Computed values

transition-state theory on r²SCAN+rVV10 (no better than guessing on published processes) predicts that the initial uptake of bis(cyclopentadienyl)dimethylhafnium with no inhibitor on pair of bare Cu(111) and, as its reference, amorphous HfO2 with 6.7 OH/nm² (partial pressure of the precursor: 10 Pa) (remark: this method missed its lab check on sticking probabilities; first steps on ideal surfaces, not a film's selectivity; one patch of a glass that a learned potential made; the limits are for a further step that takes 1 s or no time; this approach missed its lab check on selectivity; uptake on Cu(111) may be too high) has a lower limit of log10 of the uptake-rate ratio Cu(111)/HfO2 at 150 °C of -5.5, a lower limit of log10 of the uptake-rate ratio Cu(111)/HfO2 at 250 °C of -5.7, a lower limit of log10 of the uptake-rate ratio Cu(111)/HfO2 at 350 °C of -4.6, an upper limit of log10 of the uptake rate on Cu(111) over that on HfO2 at 150 °C of -0.8, an upper limit of log10 of the uptake rate on Cu(111) over that on HfO2 at 250 °C of -0.5 and an upper limit of log10 of the uptake rate on Cu(111) over that on HfO2 at 350 °C of -0.3.